{"formula": "ZrVS₄", "sg": "P6̄m2", "case": "point defect P_S (next to 3 Zr), under +1% of biaxial strain in the (0001) plane, 1 in 16", "xc": "DFT (LDA)", "mean density of states in a window of roughly ±0.4 eV centred on E_F [states/eV per atom]": 0.553, "spin polarisation of the electronic states near the Fermi level [%]": -12.58, "total spin magnetic moment of the cell [μ_B]": 2.205, "highest spin magnetic moment among all atomic sites [μ_B]": 0.572}
{"formula": "tantalum nitride (TaN)", "sg": "P6̄m2", "case": "neutral point defect V_N, under -2.4% of biaxial strain in the (0001) plane, 36-atom cell, N-rich", "xc": "SevenNet-0 (machine-learned potential)", "ΔE_f [eV]": 3.26}
{"formula": "Hf₂TiN₃", "sg": "Immm", "xc": "DFT (PBEsol)", "mean density of states in a window of roughly ±0.4 eV centred on E_F [states/eV per atom]": 0.367, "direction-averaged ω_p [eV]": 7.468, "ρ_0λ averaged over transport directions [10⁻¹⁶ Ω m²]": 7.276, "ΔH_mix relative to HfN (Fm3̄m) and TiN (Fm3̄m) [meV atom⁻¹]": 17.39}
{"formula": "Al₅GaN₄AsP", "sg": "P3", "xc": "PBE+D3", "bulk elastic modulus [GPa]": 128}